{"compound": "SrRhBi2", "space_group": "Cmcm", "method": "r2SCAN+rVV10", "net spin moment [μ_B/atom]": 0.0}
{"compound": "cubic YPd₂Al", "space_group": "#225", "method": "r2SCAN", "net spin moment [μ_B/atom]": 0.0}
{"compound": "Sc3TaN4", "space_group": "P63/mmc", "method": "r2SCAN+rVV10", "net spin moment [μ_B/atom]": 0.0}
{"compound": "tetragonal TiSn₂O₄", "space_group": "#135", "method": "r2SCANh", "net spin moment [μ_B/atom]": 0.0}
{"compound": "PbZrO3", "space_group": "Pbam", "method": "r2SCAN", "net spin moment [μ_B/atom]": 0.0}
{"compound": "hexagonal Y₂₇MgB₅₃", "space_group": "#187", "method": "r2SCAN", "net spin moment [μ_B/atom]": 0.0}
{"compound": "rhombohedral Zr₂₆SnO₅₄", "space_group": "#166", "method": "r2SCAN", "net spin moment [μ_B/atom]": 0.0}
{"compound": "rhombohedral strontium subnitride", "space_group": "#166", "method": "r2SCAN+rVV10", "net spin moment [μ_B/atom]": 0.0}
{"compound": "Hf4TaN4", "space_group": "I4/m", "method": "r2SCAN", "net spin moment [μ_B/atom]": 0.0}
{"compound": "monoclinic KPrPdO₃", "space_group": "#12", "method": "r2SCAN", "remark": "4f moments left out", "net spin moment [μ_B/atom]": 0.0}
{"compound": "orthorhombic Sb₂SeS₂", "space_group": "#62", "method": "r2SCAN+rVV10", "net spin moment [μ_B/atom]": 0.0}
{"compound": "BN", "space_group": "F-43m", "method": "r2SCAN+rVV10", "net spin moment [μ_B/atom]": 0.0}